First-principles data

Na2Bi2S3Te (Cm), -0.8% uniaxial strain along [100]
functional: PBE
hole effective mass (harmonic mean over directions): 0.732 mₑ
strain energy: 0.263 meV/atom
σ (uniaxial, tension positive): -0.309 GPa